Computed values

ordered Rb₀.₅Li₀.₅Br [No. 129], Te on the Br site (6-fold site), sublattice concentration 1/16 | r2SCAN (remark: doubtful: the cell's symmetry or starting geometry may have kept it from a lower structure) | mean dopant–nearest-neighbour distance: 2.732 Å